Formula	Symmetry	observed	Functional	Remark	Result
orthorhombic Ba4MgTeO8	#65	-	r²SCAN+rVV10	-	density 6.25 g/cm³; energy above competing phases 3 meV/atom; cohesive energy 5.25 eV/atom
rhombohedral Gd15TiO24	#148	-	HSE06	-	calculated band gap 2.37 eV
tetragonal Ti2Ta3Ni13Te2	#115	-	r2SCAN	-	bulk modulus 65 GPa
orthorhombic ordered In0.5Ga0.5Sb	#33	In0.5Ga0.5Sb (alloy, F-43m): band gap = 0.43 eV	HSE06	-	calculated band gap 0.49 eV
tetragonal KGdHfO4	#113	-	r2SCAN	the magnetic order is undecided	largest atomic moment 6.82 μB; magnetisation 0.00 T; lead of parallel spins over the best other order -2 meV per magnetic atom
cubic Pb3BiTe4	#221	-	r2SCAN	-	volume 34.7 Å³ per atom
triclinic CsRbPdGe2(10-1) surface	#2	-	r²SCAN+rVV10	-	surface energy 0.42 J/m²
rhombohedral Ag3ScSb2S6(10-17) surface	#146	-	r²SCAN+rVV10	-	surface energy 0.51 J/m²